Computed values

At the PET-OMAD-S (machine-learned potential) level, AlZrCN (space group P4/mmm) (+1.5% biaxial strain in the (001) plane) (remark: without LO-TO splitting) shows a highest optical phonon frequency at Γ of 594 cm^-1.
At the GGA-PBEsol level, tetragonal lead titanium oxide (remark: without LO-TO splitting) shows a highest optical phonon frequency at Γ of 653 cm^-1. Experimentally, it has a highest zone-centre phonon of 794 cm⁻¹ (tetragonal, single crystal, A1(LO3) mode, Raman).
At the GGA-PBE level, tetragonal WTeO₆ (space group #99) (remark: without LO-TO splitting) shows a highest optical phonon frequency at Γ of 955 cm^-1.
According to Tersoff (force field), orthorhombic GeSi₁₁ (space group #25) ([010] axis strained uniaxially by +3%) (remark: without LO-TO splitting) has a highest optical phonon frequency at Γ of 526 cm^-1.